| Crystal | Space group | System | Theory | Remark | Result |
|---|---|---|---|---|---|
| nickel monoaluminide | Pm-3m | Sn_Al, rich conditions defined by equilibrium with the elemental solids or by vacancy formation energies falling to zero, other intermetallic or compound phases disregarded | optB86b-vdW on r2SCAN geometries | not checked against measurements | E_sol(Sn), Ni-rich, μ_Sn = E_bulk(Sn) 0.26 eV; E_sol(Sn), Al-rich, μ_Sn = E_bulk(Sn) 1.32 eV |
| PtAl2 | Fm-3m | Cl trapped at a vacancy of Al, Cl next to 4 Pt and 6 Al, including the vacancy's formation, Cl taken from HCl with release of H2, removed Al referred to the pure element | r2SCAN+rVV10 on rescaled r2SCAN geometries | not checked against measurements | solution energy without ZPE correction 3.02 eV; solution energy with zero-point vibrational energy (ZPVE) evaluated at the r2SCAN level 2.99 eV |
| titanium trialuminide | I4/mmm | Zn_Ti | r2SCAN | not checked against measurements | solution energy of Zn relative to bulk Zn and bulk Ti 2.53 eV |
| an extra K atom in amorphous MgAl2O4 | - | charge +1, Fermi level at mid-gap, mean over cells' lowest sites | HSE06 on r2SCAN geometries | not checked against measurements; a learned potential made the glass | solution energy relative to a free K atom -2.02 eV |